r2SCAN gives an interstitial Mo atom (Mo_i) in InAl3As4 (space group P-43m, cubic) (ordered phase of the alloy) a Bader charge of the Mo atom (defect charge +3) of 0.69 e, a Bader charge of the Mo atom (defect charge +2) of 0.36 e, a Bader charge of the Mo atom (defect charge +1) of 0.01 e and a Bader charge of the Mo atom (defect charge 0) of -0.28 e.
RPBE predicts that a 5-atom Fe cluster on TiN(111) terminated by a complete NH layer at the positions of the next N layer (lowest-energy structure found, unreacted with the surface) (remark: the same calculation in r2SCAN+rVV10 missed its lab check; rests on an intact structure that is metastable against reacting with the surface; its magnetic state differs between methods; an idealized termination) has a binding energy per atom against isolated adatoms (positive if bound) of 0.12 eV, an energy to detach one atom as an isolated adatom of -0.44 eV, an energy per atom relative to the bulk metal of 1.84 eV and a binding energy per atom against free atoms (positive if bound) of 2.44 eV.
LAK on r²SCAN geometries gives an O atom (of a hydroxyl; neighbours Ga at 1.92 Å (which has 4 O), Ga at 2.13 Å (5 O), In at 2.42 Å (6 O); H at 0.991 Å; 0.99 Å from the defect) at interstitial H (charge -1; as a hydroxyl; nearest metals Ga at 2.4 Å, Ga at 2.5 Å, Ga at 2.6 Å, Ga at 2.6 Å and In at 2.8 Å) in amorphous indium gallium oxide with an atomic In:Ga ratio of 1:2 (remark: such values missed their lab check; a learned potential made the glass; metals trap two of the electrons, and in HSE06 such forms are almost never as stable as charge +1; includes a lasting rearrangement of the glass) a quadrupole coupling C_Q of ¹⁷O of 4.59 MHz and a field-gradient asymmetry η of 0.87.
HSE06 predicts that an interstitial B atom (B_i) in c-Si (in the q = -1 charge state) (remark: rough, as its electronic state depends on the k-points) has a distance from B to Si (the nearest Si) of 1.93 Å, a stretching force constant between B and Si (the nearest Si) of 12.5 eV/Å², a distance from B to Si (the 2nd nearest Si) of 2.00 Å, a stretching force constant between B and Si (the 2nd nearest Si) of 10.0 eV/Å², a distance from B to Si (the 3rd to 4th nearest Si) of 2.07 Å and a stretching force constant between B and Si (the 3rd to 4th nearest Si) of 5.2 eV/Å².
optB88-vdW//rev-vdW-DF2 predicts that C2H4 on the Al-terminated (110) surface of D0₂₃ ZrAl3 (remark: the same calculation in rev-vdW-DF2 missed its lab check) has an adsorption energy (negative if bound) of -1.08 eV and a formation energy (against CH4(g) and H2(g)) of 1.24 eV.
harmonic transition-state theory on r²SCAN+rVV10//rev-vdW-DF2 gives the reaction Ru(cymene)(chd)* → Ru(cyclo[CH2CHCHCHCHCH])(cymene)* + H* on Ru(0001) precovered with 5.7 CO per nm² (1.59 nm² cell, chd: 1,3-cyclohexadiene, cymene: p-cymene) (remark: the same calculation in rev-vdW-DF2 missed its lab check on clean surfaces' barriers; any barrier to entering the layer is left out; may be too fast, as any rise to the separated fragments isn't counted) a log10 of the reaction probability per collision from the gas (300 °C, if the layer doesn't block it) of 0.0.
HSE06 ΔSCF on r²SCAN+rVV10 geometries predicts that a Ta atom (in Cl4Ta; bonded to 4 Cl, and to O and F of the surface) of reacted TaCl5 (split into Cl4Ta (on F, O and Zn) and Cl (on Zn)) on fluorinated ZnO(10-10) (wurtzite) with F at 11.9 per nm² (surface concentration Γ = 0.75 nm⁻²) (remark: not checked against measurements; the surface is metastable, as it has a lower form; other products may be lower; less sure, as electrons probably drifted into a level that the hole pulls down; functionals disagree widely; less sure for a transition metal in a compound) has a core-level Ta 4f7/2 binding-energy shift (relative to Ta bonded to 5 Cl in gaseous TaCl5) of 0.32 eV.
r²SCAN+rVV10//rev-vdW-DF2 predicts that Mo(N(CH3)2)4 adsorbed on Mo(321) precovered with 10.8 O per nm² (1.67 nm² surface supercell) (remark: the same calculation in rev-vdW-DF2 missed its lab check on clean surfaces; the layer rearranges into a higher form than its reference, and a lower one may exist) has an adsorption energy (negative if bound) of -3.51 eV.
HSE06 gives a Mg–vacancy defect pair (Mg_Ga–v_P) in 3C-GaP (charge -1, spin 1/2, about Cs symmetry, nucleus: Ga with 4 P at 2.35 to 2.36 Å, 3.95 Å from the atom with the most spin, mean of 2 alike) a net spin on the atom (in its Voronoi cell) of 0.025 electrons, a net s spin on the atom (in its PAW sphere) of 0.008 electrons, a net p spin on the atom (in its PAW sphere) of 0.012 electrons and a net d spin on the atom (in its PAW sphere) of 0.004 electrons.
r²SCAN on HSE06 geometries gives Os on Ti's site in rutile TiO2 (space group P42/mnm) (charge -1, spin 1/2, about C2h symmetry, nucleus: Os with 6 O at 2.00 to 2.06 Å, part of the defect and with the most spin) (remark: transition-metal guests' couplings missed their lab check; the orbital term is left out, and may be large; the isotropic part lacks core polarization; in a test radical the isotropic part was over 25% off the all-electron value) an axial ¹⁸⁹Os hyperfine coupling b (A∥ = a + 2b) of -64.8 MHz.
r2SCAN predicts that vacancy-mediated Mo diffusion in NbSi2 (space group P6_222, hexagonal) (Nb-site substitutional–vacancy pair, vacancy also on the Nb site) has a Bader charge of Mo (at the transition state) of 0.24 e, a magnetic moment of Mo (at the transition state) of 0 μB, a relaxation volume (at the transition state) of -0.3 Å³, a shortest Mo-Si distance (at the transition state) of 2.52 Å and a shortest Mo-Nb distance (at the transition state) of 3.24 Å.
HSE06 predicts that an In–Si defect pair (In_Hf–Si_Hf) in monoclinic HfO2 (charge 0, spin 1/2, about C1 symmetry, nucleus: Hf with 7 O at 2.03 to 2.25 Å, 2.22 Å from the atom with the most spin) (remark: a lower, rearranged state exists; the isotropic part lacks core polarization) has an isotropic ¹⁷⁷Hf hyperfine coupling a of -21.9 MHz and an axial ¹⁷⁷Hf hyperfine coupling b (A∥ = a + 2b) of 0.68 MHz.